{"compound": "monoclinic Pd5Ag2CuAuSn3", "space_group": "Cm, No. 8", "method": "r²SCAN", "density [g/cm³]": 11.21, "mean distance to the nearest neighbour [Å]": 2.724, "lattice constant a [Å]": 14.60, "lattice constant b [Å]": 4.026, "lattice constant c [Å]": 8.389, "β of the conventional cell [°]": 124.9}
{"compound": "tetragonal TaNi", "space_group": "P4/mmm, No. 123", "system": "neutral point defect B_i, 32 atoms per supercell", "method": "GGA-PBEsol", "density of states within about 0.4 eV of the Fermi level [states/eV per atom]": 0.869}
{"compound": "trigonal YbCdGe", "space_group": "P31m, No. 157", "system": "neutral point defect Cd_Ge (next to 6 Cd and 3 Yb), 27 atoms per supercell, pure elements as reference", "method": "HSE06", "remark": "doubtful: it includes the strain energy of another functional's geometry", "formation energy [eV]": 0.81}
{"compound": "trigonal K6O2Se", "space_group": "P-31m, No. 162", "system": "(11-20) face, 6.9 Å thin film", "method": "r2SCAN+D3(BJ)-ATM", "ionization energy [eV]": 2.05}